[r2SCAN] SnGe2 (Imma), (100) facet, 8.4 Å film with H-terminated surfaces: nucleus-to-nucleus film thickness excluding hydrogen atoms = 6.511 Å, d_min (non-H atoms only) = 2.441 Å
[HSE06] SnGe4Si (I-4m2), (100) surface, 8.2 Å film, hydrogen-capped: nucleus-to-nucleus film thickness excluding hydrogen atoms = 6.232 Å, d_min (non-H atoms only) = 2.394 Å
[r2SCAN] SiSn (I213), (001) facet, 14.3 Å film with H-terminated surfaces: nucleus-to-nucleus film thickness excluding hydrogen atoms = 12.60 Å, d_min (non-H atoms only) = 2.392 Å
[HSE06] Ge2Si (Cmc21), (100) surface, 11.8 Å film, hydrogen-capped: nucleus-to-nucleus film thickness excluding hydrogen atoms = 9.842 Å, d_min (non-H atoms only) = 2.384 Å
[r2SCAN] SnGe (P63/mmc), (0001) facet, 21.2 Å film with H-terminated surfaces: nucleus-to-nucleus film thickness excluding hydrogen atoms = 18.32 Å, d_min (non-H atoms only) = 2.451 Å
[PBEsol] GeSi5 (P2/c), (001) surface, 4.1 Å film, hydrogen-capped: nucleus-to-nucleus film thickness excluding hydrogen atoms = 2.575 Å, d_min (non-H atoms only) = 2.333 Å